First-principles data

At the HSE06 level, the (100) orthorhombic Pd2YSi surface (Pnma, #62) (d_slab = 10.9 Å) (remark: doubtful: it includes the strain energy of another functional's geometry) shows a surface formation energy of 1.7 J/m². At the HSE06 level, the (100) orthorhombic NiBaO2 surface (Cmcm, #63) (d_slab = 5.6 Å) (remark: doubtful: it includes the strain energy of another functional's geometry) shows a surface formation energy of 1.1 J/m². At the r2SCAN level, the (100) rutile RuO2 surface (d_slab = 6.7 Å) (remark: doubtful: it includes the strain energy of another functional's geometry) shows a surface formation energy of 1.8 J/m². At the PET-OMat-S (machine-learned potential) level, the (11-20) surface of CaCu2Si (R-3m) (8.1 Å film) shows a surface formation energy of 1.1 J/m². At the GAM level, the (110) cubic SnInCu surface (F-43m, #216) (d_slab = 4.5 Å) (remark: doubtful: it includes the strain energy of another functional's geometry) shows a surface formation energy of 0.4 J/m². At the HSE06 level, the (101) tetragonal SnHf5Sb2 surface (I4/mcm, #140) (d_slab = 7.5 Å) (remark: doubtful: it includes the strain energy of another functional's geometry) shows a surface formation energy of 1.4 J/m². According to optB88-vdW, the (110) cubic AuMoTi2 surface (Fm-3m, #225) (d_slab = 4.5 Å) (remark: doubtful: it includes the strain energy of another functional's geometry) has a surface formation energy of 2.0 J/m². According to HSEsol, the (11-20) epsilon-W2C surface (d_slab = 10.4 Å) (remark: doubtful: it includes the strain energy of another functional's geometry) has a surface formation energy of 3.8 J/m². According to SevenNet-0 (machine-learned potential), the (11-20) trigonal Ni4PdCo surface (P3m1, #156) (d_slab = 3.8 Å) has a surface formation energy of 2.1 J/m². According to PBEsol, the (110) surface of Nb6CP2 (C2/m) (9.5 Å film) has a surface formation energy of 2.9 J/m². According to r2SCAN, the (110) cubic BaF2 surface (Fm-3m, #225) (d_slab = 6.5 Å) has a surface formation energy of 0.5 J/m². In experiments on BaF2 (Fm-3m), the surface energy is 0.28 J/m² (experimental). According to PET-OMat-S (machine-learned potential), the (100) tetragonal Rh2TbB2C surface (I4/mmm, #139) (d_slab = 7.5 Å) has a surface formation energy of 1.7 J/m².